| compound | symmetry | system | functional | result |
|---|---|---|---|---|
| polar orthorhombic zirconium oxide | - | +3.6% shear strain between [001] and [010] | BLYP | energy difference ΔE with respect to the unstrained lattice 3.531 meV atom⁻¹; stress in shear 2.587 GPa |
| LaSbS2F2 | Pmn21, #31 | +0.75% biaxial strain in the (001) plane | PET-OMAD-S (machine-learned potential) | energy difference ΔE with respect to the unstrained lattice 1.050 meV atom⁻¹; mean biaxial stress (tension positive) 1.111 GPa |
| AuTlBr4 | C2/m, #12 | -1.5% biaxial strain in the (010) plane | LDA | energy difference ΔE with respect to the unstrained lattice 1.573 meV atom⁻¹; mean biaxial stress (tension positive) -0.538 GPa |
| BaZnO2 | P3121 | -3.6% uniaxial strain along [0001] | PBEsol | energy difference ΔE with respect to the unstrained lattice 5.941 meV atom⁻¹; uniaxial stress (tension positive) -3.216 GPa |
| ordered Si0.5Ge0.5 | P3m1, #156 | +3% biaxial strain in the (0001) plane | r2SCAN | energy difference ΔE with respect to the unstrained lattice 23.74 meV atom⁻¹; mean biaxial stress (tension positive) 5.618 GPa |
| ordered Mg0.2Cd0.8S | R3m, #160 | -2.4% biaxial strain in the (11-20) plane | PBEsol | energy difference ΔE with respect to the unstrained lattice 7.592 meV atom⁻¹; mean biaxial stress (tension positive) -2.059 GPa |
| InGa3Sb3As | Pmm2 | +1.5% uniaxial strain along [100], other dimensions held | PBEsol | energy difference ΔE with respect to the unstrained lattice 1.803 meV atom⁻¹; uniaxial stress (tension positive) 1.296 GPa |
| SrCu2O2 | I41/amd, #141 | +1.6% uniaxial strain along [110] | r2SCAN | energy difference ΔE with respect to the unstrained lattice 0.679 meV atom⁻¹; uniaxial stress (tension positive) 0.926 GPa |
| Ag4S3O3 | P1, #1 | +2% biaxial strain in the (100) plane, other dimensions held | r2SCAN | energy difference ΔE with respect to the unstrained lattice 6.205 meV atom⁻¹; mean biaxial stress (tension positive) 2.842 GPa |
| WC-type zirconium monosulfide | - | -2% biaxial strain in the (10-10) plane | HISS | energy difference ΔE with respect to the unstrained lattice 14.11 meV atom⁻¹; mean biaxial stress (tension positive) -6.642 GPa |
| ordered Ba0.8Sr0.2O | I4/m, #87 | +2.25% shear strain between [110] and [001] | MACE-MPA-0 (machine-learned potential) | energy difference ΔE with respect to the unstrained lattice 1.162 meV atom⁻¹; stress in shear 0.788 GPa |
| CaN2Cl2 | C2/m, #12 | +2.4% biaxial strain in the (001) plane, other dimensions held | r2SCAN+rVV10 | energy difference ΔE with respect to the unstrained lattice 3.526 meV atom⁻¹; mean biaxial stress (tension positive) 0.886 GPa |
| ordered AlP0.5As0.5 | P3m1, #156 | +1.2% biaxial strain in the (0001) plane | r2SCAN | energy difference ΔE with respect to the unstrained lattice 3.638 meV atom⁻¹; mean biaxial stress (tension positive) 2.211 GPa |
| ordered AlP0.5As0.25Sb0.25 | Amm2, #38 | +0.75% biaxial strain in the (001) plane | PBEsol | energy difference ΔE with respect to the unstrained lattice 0.828 meV atom⁻¹; mean biaxial stress (tension positive) 0.785 GPa |
| CeSnO4 | P4/mmm, #123 | -3% biaxial strain in the (001) plane | rVV10+U+SOC | energy difference ΔE with respect to the unstrained lattice 30.39 meV atom⁻¹; mean biaxial stress (tension positive) -13.22 GPa |
| Cd3Zn2Te5 | R3m | +1.5% uniaxial strain along [11-20] | Stillinger-Weber (force field) | energy difference ΔE with respect to the unstrained lattice 1.317 meV atom⁻¹; uniaxial stress (tension positive) 0.890 GPa |
| In6WO12 | R-3 | -3.6% uniaxial strain along [0001], other dimensions held | r2SCAN | energy difference ΔE with respect to the unstrained lattice 16.03 meV atom⁻¹; uniaxial stress (tension positive) -12.10 GPa |
| Au3Cu | I4/mmm | +1.2% biaxial strain in the (100) plane | EAM (force field) | energy difference ΔE with respect to the unstrained lattice 0.578 meV atom⁻¹; mean biaxial stress (tension positive) 0.491 GPa |
| ordered Hg0.2Zn0.8Se0.4Te0.6 | R3m, #160 | +2.4% uniaxial strain along [11-20] | r2SCAN+D4 | energy difference ΔE with respect to the unstrained lattice 2.836 meV atom⁻¹; uniaxial stress (tension positive) 1.381 GPa |
| c-boron phosphide | - | +4.5% shear strain between [110] and [001] | r2SCAN | energy difference ΔE with respect to the unstrained lattice 14.56 meV atom⁻¹; stress in shear 8.877 GPa |
| ordered Ga0.75Al0.25P0.25As0.75 | Amm2, #38 | +0.75% biaxial strain in the (001) plane | LAK | energy difference ΔE with respect to the unstrained lattice 1.245 meV atom⁻¹; mean biaxial stress (tension positive) 0.997 GPa |
| cadmium telluride | - | +2% biaxial strain in the (111) plane, other dimensions held | WC | energy difference ΔE with respect to the unstrained lattice 7.367 meV atom⁻¹; mean biaxial stress (tension positive) 1.793 GPa |
| RbPbTlBr6 | P312 | +1.5% biaxial strain in the (11-20) plane, other dimensions held | r2SCAN+rVV10 | energy difference ΔE with respect to the unstrained lattice 1.518 meV atom⁻¹; mean biaxial stress (tension positive) 0.405 GPa |
| RbBe2F5 | C2, #5 | +2.25% shear strain between [001] and [010] | PBEsol | energy difference ΔE with respect to the unstrained lattice 0.266 meV atom⁻¹; stress in shear 0.264 GPa |